Simulation summary

4H-SiC(11-20) with an adlayer of H, neutral Ga atom on Si's site, 1.07 nm² cell by HSE06-D3(BJ)//r2SCAN+rVV10 (remark: its electronic state is in doubt; its k-points omit Γ, so the gap may be too wide) -> theoretical gap of the thin slab with its surface states (with Ga in the fourth atomic layer) 0.41 eV, highest occupied level of the slab (with Ga in the fourth atomic layer, relative to vacuum) -5.78 eV, lowest unoccupied level of the slab (with Ga in the fourth atomic layer, relative to vacuum) -5.37 eV, theoretical gap of the thin slab with its surface states (with Ga in the fifth atomic layer) 0.41 eV, highest occupied level of the slab (with Ga in the fifth atomic layer, relative to vacuum) -5.78 eV, lowest unoccupied level of the slab (with Ga in the fifth atomic layer, relative to vacuum) -5.37 eV
Si0.5Ge0.5(100)-(2×1), with one H on each dimer atom, etch step H2O2(g) → H2O (near the surface, with no covalent bond to it) + O (on a further Ge and a further Si), with the surface's Ge-Si parted (the first reaction of H2O2 near the Ge-Si dimer bond of (*Ge)(*Si)(*SiH)GeH), at a site with one Ge that starts bonded to H at 1.54, Si at 2.40, Si at 2.46 and Ge at 2.44 Å, 1.22 nm² cell by HSE06-D3(BJ)//r2SCAN+rVV10 (remark: its k-points omit Γ, so the gap may be too wide; one random arrangement of the alloy) -> theoretical thin-slab energy gap before the reaction step, taking surface states into account 2.07 eV, slab valence band maximum (VBM) including surface states, relative to vacuum, before reaction -5.26 eV, vacuum-aligned LUMO level of the starting slab -3.19 eV, theoretical thin-slab bandgap (transition state, surface states included) 1.45 eV, theoretical HOMO–LUMO gap of the thin slab with the reaction products adsorbed, including surface states 2.07 eV
amorphous Si3N4 with NH2 and NH surface densities of 4.3 and 4.3 nm⁻², etch step (*N)2(*NH)SiF + HCl(g) → (*N)(*NH)SiClF + *NH (HCl breaking the Si-N back bond (to *N)), at the Si that starts bonded to F at 1.61, N at 1.70, N at 1.78 and N at 1.82 Å, whose 1.78 Å bond breaks, 1.16 nm² cell by r2SCAN+rVV10 (remark: its edge-sharing tetrahedra may be unusually reactive; one patch of a glass that a learned potential made; one site of one small amorphous model; the surface is metastable, as it has a lower form) -> theoretical HOMO–LUMO gap of the thin slab with the reaction products adsorbed, including surface states 3.93 eV
α-cristobalite SiO2(101) with 4.9 single silanols per nm², reaction O-H* + SiMe(OMe)3 + MeNH2 → O-SiMe(OMe)2* + MeOH + MeNH2 (first ligand exchange), 1.63 nm² cell by HSE06-D3(BJ)//r2SCAN+rVV10 -> theoretical E_LUMO − E_HOMO of the thin slab before the step (surface states counted) 7.75 eV, highest occupied orbital energy E_HOMO of the unreacted slab (vacuum level at zero) -9.20 eV, E_LUMO − E_vac of the slab before reaction -1.44 eV, theoretical band gap of the thin slab after the reaction step (surface states included, any gas-phase product removed) 7.12 eV, post-reaction HOMO level of the slab relative to E_vac (any gaseous by-product removed) -7.97 eV, slab LUMO energy relative to vacuum after the reaction step (any gaseous product removed) -0.85 eV